DFT results

At the PBE+U level, Hf2FeKO6 (Amm2) shows a total magnetic moment per atom of 0.50 μ_B/atom.
At the DFT (LDA) level, Sc2CoLi (Fm-3m) (on the lattice of LiRhSc2) shows an average DOS within approximately ±0.2 eV of the Fermi level of 0.689 states/eV per atom, an average electron speed at the Fermi level of 3.629 10⁵ m/s and a largest atomic spin magnetic moment of 0.000 μ_B.
At the HSE06@PBE level, bismuth tungsten oxide (Bi2WO6) (Aea2) (-0.8% uniaxial strain along [001]) shows a calculated bandgap energy of 3.31 eV.
At the GLLB-SC level, NbY3O7 (Cmmm) (at 5 GPa) (remark: doubtful) shows an average electron effective mass of 1.08 mₑ.
At the GFN1-xTB (tight binding) level, corundum-type Ti2O3 (R-3c) (+1.5% uniaxial strain along [0001], other dimensions held) shows an average DOS within approximately ±0.2 eV of the Fermi level of 1.865 states/eV per atom, a strain energy of 1.818 meV/atom and an axial stress under uniaxial loading (tensile positive) of 2.808 GPa.
According to DFT (LDA), CdPbTe2 (P3m1) (at 1 GPa) has a volume strain ε_V of -2.818 %.
According to PET-OMAD-S (machine-learned potential), ZrSi5N8 (I-4) has a V/N of 10.6 Å³ per atom.
According to DFT-PBE, a sheet of MoTiS4 has a workfunction of 6.11 eV.
At the LDA+U level, ZnSnO3 (R32) (at 2.5 GPa) shows an average electron effective mass of 0.21 mₑ.
At the DFT-PBEsol level, NiPtFeMn (P4mm) shows a bulk modulus K of 197 GPa.
At the DFT (LDA) level, disodium selenite (Na2SeO3) (P321) shows a calculated minimum vertical band gap of 4.205 eV.
At the rSCAN level, rock salt indium monoarsenide (Fm-3m) shows an average DOS within approximately ±0.2 eV of the Fermi level of 0.536 states/eV per atom and an average electron speed at the Fermi level of 8.021 10⁵ m/s.